First-principles data

| crystal | space group | system | functional | calculated minimum direct energy gap [eV] |
|---|---|---|---|---|
| SnSb2Te4 | - | sheet | hybrid DFT (HSE06) | 0.985 |
| LaYAl2O6 (lanthanum yttrium aluminum oxide) | R32 | (0001)-plane biaxial strain: -2.4% | LAK | 5.241 |
| WRe2S3Se3 | - | two-dimensional crystal | DFT (r2SCAN) | 0.588 |
| AlInGa2O6 (aluminum indium gallium oxide) | P-3m1 | (0001)-plane biaxial strain: -0.5% | hybrid DFT (HSE06) | 3.995 |